DFT results

HSEsol predicts that Cu2Cr3SbSe8 (space group R-3m) has a maximum atom-resolved spin moment of 3.119 μ_B. PET-OMat-S (machine-learned potential) predicts that tetragonal WO3 (space group P4/nmm) (remark: doubtful: this method may have relaxed the cell to another structure than the given one) has a C11 of 29.03 GPa, a C12 of -105.5 GPa, a C13 of 281.5 GPa, a C33 of 394.2 GPa and a C44 of 85.01 GPa.